r²SCAN+rVV10 predicts that tetragonal Ag2GeHgTe4 (space group I-4) has a 4d-projected electron count per Ag site in the occupied bands of 9.9, an Ag 4d-band center vs. VBM (occupied states) of -4.08 eV, a 5d-projected electron count per Hg site in the occupied bands of 10, a Hg 5d-band center vs. VBM (occupied states) of -7.15 eV, a 4s-projected electron count per Ge site in the occupied bands of 1.4 and a Ge 4s-band center vs. VBM (occupied states) of -9.68 eV.

r2SCAN predicts that orthorhombic In4IrNiY2 (space group Amm2) has a 4d-projected electron count per Y site in the occupied bands of 2.0, a DOS-weighted average of E − EF over occupied Y 4d states of -2.36 eV, a 3d-projected electron count per Ni site in the occupied bands of 8.9, a DOS-weighted average of E − EF over occupied Ni 3d states of -1.67 eV, a 5d-projected electron count per Ir site in the occupied bands of 8.1 and a DOS-weighted average of E − EF over occupied Ir 5d states of -2.43 eV.